Computed values

compound  symmetry  functional  remark  result
VZrSnSe$_{6}$  R3  rVV10  without LO-TO splitting  highest zone-center phonon frequency 252 cm-1
NiAuIn$_{4}$  P4/mmm  r²SCAN+rVV10  -  formation energy -0.25 eV/atom